Simulation summary

[r2SCAN meta-GGA] interstitial H near the interfaces of HfO2 over SiO2 on Si(001), 2.8 Å into the amorphous SiO2 from interface 3, the second interface of SiO2 with HfO2, bonded to 1 O at charge +1, bonded to 1 Hf at charge -1 (remark: one site in one model; shallow levels aren't counted): energetically favored charge state with EF at the VBM of silicon = 1 e, stable charge state at the Si CBM = -1 e